compound & symmetry & case & theory & mean tensile surface stress averaged over directions [N/m] \\
\hline
Ca2Ta2O6F & Fd-3m & (111) surface, ending in 3 O over CaTa3 and, on the other side, ending in 3 O over F & DFT (r2SCAN) & 2.8 \\
LiNb10O18 & P21/c & (011) surface, ending in half a plane of Li2O2 over NbO4 & DFT (r2SCAN) & -0.1 \\
(010) LuNiO$_3$ surface & #74 & top layer LuO, then O and, on the other side, top layer O, then Ni & DFT (r2SCAN) & -0.3 \\
(100) TiW$_3$N$_4$ surface & #221 & top layer TiWN$_2$, then W$_2$N$_2$ and, on the other side, top layer W$_2$N$_2$, then TiWN$_2$ & DFT (r2SCAN) & 17.1 \\
(112) Cu$_3$NbO$_4$ surface & #121 & top layer O, then Cu$_3$Nb and, on the other side, top layer 3 O, then Cu$_3$Nb & DFT (r2SCAN) & -0.7 \\
(311) Ta$_8$CN$_7$ surface & #225 & top layer N (out of CN$_3$), then half a plane of Ta, half a plane of N and 4 Ta and, on the other side, top layer half a plane of N, then half a plane of Ta, CN$_2$ (out of CN$_3$) and 4 Ta & DFT (r2SCAN) & 3.2 \\
(100) Lu$_2$Ta$_2$O$_7$ surface & #227 & top layer 3 O (out of 5 O), then O and, on the other side, top layer 2 O (out of 5 O), then O & DFT (r2SCAN) & 1.1 \\
(001) Sr$_5$BiNi$_2$O$_{10}$ surface & #139 & top layer O, then O and 2 Sr and, on the other side, top layer SrBiO$_2$, then O & DFT (r2SCAN) & 2.3 \\
(102) Y$_2$BiO$_5$ surface & #14 & top layer 6 O (out of 10 O), then YBi and, on the other side, top layer 4 O (out of 10 O), then YBi & DFT (r2SCAN) & 2.0 \\
(211) CuPdOSe surface & #129 & top layer 2 Se, then PdO and, on the other side, top layer PdO, then 2 Cu & DFT (r2SCAN) & 2.0 \\
(111) Cu$_3$AsO$_4$ surface & #215 & top layer half a plane of O, then 3 O and, on the other side, top layer half a plane of O, then Cu$_3$As & DFT (r2SCAN) & 1.2 \\
(001) TiMoN$_2$ surface & #123 & top layer TiN, then MoN and, on the other side, top layer MoN, then TiN & DFT (r2SCAN) & 6.8 \\